At the BEEF-vdW level, NiCuAl2 [P4/mmm] shows a formation energy from the elements of -0.4 eV atom⁻¹. At the r²SCAN level, InAu2Sb [P21/m] shows a formation energy from the elements of -0.1 eV atom⁻¹. At the rVV10 level, ZnPt4Co [P4/mmm] shows a formation energy from the elements of -0.2 eV atom⁻¹. At the r²SCAN level, SnIn3Ag12 [P4/mmm] shows a formation energy from the elements of 0.0 eV atom⁻¹. At the HSE level, Au3TeO3F3 [R3] shows a formation energy from the elements of -0.5 eV atom⁻¹. At the MACE-MPA-0 (machine-learned potential) level, CoPt [P4/nmm] shows a formation energy from the elements of -0.1 eV atom⁻¹. In experiments on CoPt (P4/mmm), the formation enthalpy is -26.8 kJ/mol (ordered). According to r²SCAN, Be2Si2SbAs3 [C2] has a formation energy from the elements of -0.2 eV atom⁻¹. According to PBEsol+D3, C6H28N6S6Ge2 [P-1] (remark: doubtful: it includes the strain energy of another functional's geometry) has a formation energy from the elements of -0.4 eV atom⁻¹. At the GGA-PBEsol level, Ca3Ag2Sn [P4/mmm] shows a formation energy from the elements of -0.4 eV atom⁻¹. According to MACE-MPA-0 (machine-learned potential), Ca2Mg2SiGe [Cm] has a formation energy from the elements of -0.5 eV atom⁻¹. At the TPSS level, Ca2KCsSb2 [P4mm] (remark: doubtful: it includes the strain energy of another functional's geometry) shows a formation energy from the elements of -0.9 eV atom⁻¹. At the LDA level, Zn2Mg2PbSeTe4 [Cm] (remark: doubtful: it includes the strain energy of another functional's geometry) shows a formation energy from the elements of -0.5 eV atom⁻¹. According to LDA, Rh3CaGe2 [P6/mmm] (remark: doubtful: it includes the strain energy of another functional's geometry) has a formation energy from the elements of -0.7 eV atom⁻¹. At the LDA level, In4S4SeTe [C2/m] shows a formation energy from the elements of -0.2 eV atom⁻¹. According to r²SCAN, AgCuZnSiSe4 [I-4] has a formation energy from the elements of -0.5 eV atom⁻¹. According to PET-OMAD-S (machine-learned potential), HfRuRhIn [P-43m] has a formation energy from the elements of -0.6 eV atom⁻¹.